According to GFN1-xTB (tight binding), Co2Ni3Si10 [R-3m] (+0.8% (0001) biaxial strain) has an E(ε) − E(0) of 1.018 meV/atom and an average in-plane stress (σ_xx + σ_yy)/2 (tensile > 0) of 1.366 GPa.